layered hexagonal (held flat) GaN with Ca on 16.7% of the cation sites and Zr on 16.7% of the cation sites, stress-free, one quasi-random Ga32Ca8Zr8N48 cell; r²SCAN+rVV10 (remark: not checked against measurements); energy relative to the wurtzite phase: 235.5 meV per formula unit
magnesium and titanium co-doped zinc blende GaN, 25 at.% Mg and 25 at.% Ti on the cation sublattice, stress-free, one quasi-random Ga24Mg12Ti12N48 cell; GGA-PBEsol (remark: not checked against measurements); energy relative to the wurtzite phase: 48.7 meV per formula unit
layered hexagonal (held flat) AlN with Lu on 25% of the cation sites, stress-free, one quasi-random Al36Lu12N48 cell; r²SCAN+rVV10 (remark: not checked against measurements); energy relative to the wurtzite phase: 191.9 meV per formula unit
rs-Al0.75Sc0.25N with 6.25% Si and 2.08% charge-compensating vacancies on the cation sites, stress-free, one quasi-random Al32Sc12Si3N48 cell; GGA-PBEsol (remark: the same calculation in r2SCAN+rVV10 missed its lab check); energy relative to the wurtzite phase: 95.3 meV per formula unit
Ga-substituted Al0.67Sc0.33N in the rocksalt structure (Ga cation-site fraction 16.7%), stress-free, one quasi-random Al24Sc16Ga8N48 cell; HSE06 on r²SCAN+rVV10 geometries (remark: the same calculation in r2SCAN+rVV10 missed its lab check); energy relative to the wurtzite phase: 195.4 meV per formula unit
rock salt GaN with compensating vacancies on 2.08% of the cation sites and compensating vacancies on 2.08% of the N sites, stress-free, Ga47N47 cell; HSE06 on r²SCAN+rVV10 geometries (remark: the same calculation in r2SCAN+rVV10 missed its lab check); energy relative to the wurtzite phase: 844.1 meV per formula unit
rock salt Al0.67Sc0.33N with Lu on 8.33% of the cation sites, stress-free, one quasi-random Al28Sc16Lu4N48 cell; HSE06 on r²SCAN+rVV10 geometries (remark: the same calculation in r2SCAN+rVV10 missed its lab check); energy relative to the wurtzite phase: 114.3 meV per formula unit
layered hexagonal (held flat) Al0.67Sc0.33N with Si on 6.25% of the cation sites and compensating vacancies on 2.08% of the cation sites, stress-free, one quasi-random Al28Sc16Si3N48 cell; GGA-PBEsol (remark: not checked against measurements); energy relative to the wurtzite phase: 71.9 meV per formula unit
ZB ZnO containing 50% calcium (cation basis), stress-free, one quasi-random Zn24Ca24O48 cell; GGA-PBEsol (remark: not checked against measurements); energy relative to the wurtzite phase: 67.8 meV per formula unit
rock salt AlN with Yb on 4.17% of the cation sites, stress-free, one quasi-random Al46Yb2N48 cell; GGA-PBEsol (remark: the same calculation in r2SCAN+rVV10 missed its lab check); energy relative to the wurtzite phase: 222.9 meV per formula unit
NaCl-type GaN with magnesium substituting for 8.33% of the cations and oxygen for 8.33% of the anions, stress-free, one quasi-random Ga44Mg4N44O4 cell; r²SCAN (remark: the same calculation in r2SCAN+rVV10 missed its lab check); energy relative to the wurtzite phase: 791.5 meV per formula unit
indium-doped AlN, hexagonal BN-like polymorph with planarity enforced, 4.17% cation-site doping, stress-free, one quasi-random Al46In2N48 cell; r²SCAN+rVV10 (remark: not checked against measurements); energy relative to the wurtzite phase: 246.5 meV per formula unit
Si-doped layered hexagonal Al0.67Sc0.33N with charge-compensating cation vacancies (Si on 12.5%, vacancies on 4.17% of cation sites), layers held flat, stress-free, one quasi-random Al24Sc16Si6N48 cell; r²SCAN (remark: not checked against measurements); energy relative to the wurtzite phase: 136.0 meV per formula unit
strontium and tin co-doped zinc blende AlN, 4.17 at.% Sr and 4.17 at.% Sn on the cation sublattice, stress-free, one quasi-random Al44Sr2Sn2N48 cell; r²SCAN (remark: not checked against measurements); energy relative to the wurtzite phase: 62.6 meV per formula unit
zinc blende AlN, stress-free; RPA@r²SCAN on r²SCAN+rVV10 geometries (remark: not checked against measurements); energy relative to the wurtzite phase: 49.8 meV per formula unit
layered hexagonal (held flat) AlN with B on 25% of the cation sites, with the dopants filling adjacent basal planes in turn, stress-free, Al36B12N48 cell; GGA-PBEsol (remark: not checked against measurements); energy relative to the wurtzite phase: 503.7 meV per formula unit